{"compound": "amorphous In-Ga oxide (In:Ga = 2:1)", "system": "O atom (bonded to 2 In and 1 Ga at 1.86 to 2.23 Å), defect-free, quenched sample 6", "method": "LAK on r2SCAN geometries", "remark": "such values missed their lab check; a learned potential made the glass", "¹⁷O QCC (C_Q) [MHz]": 5.08}
{"compound": "indium gallium oxide (amorphous, 1 In per 2 Ga)", "system": "O atom (bonded to 1 In and 2 Ga; 3.50 Å from the defect) at an O vacancy holding one H (charge -1; as H on metal; the missing O was bonded to 2 In and 1 Ga; nearest metals In at 1.6 Å, Ga at 1.8 Å, In at 2.5 Å, Ga at 3.1 Å and Ga at 3.3 Å)", "method": "HSE06 on r2SCAN geometries", "remark": "such values missed their lab check; a learned potential made the glass; metals trap two of the electrons, and in HSE06 such forms are almost never as stable as charge +1", "¹⁷O QCC (C_Q) [MHz]": 4.95}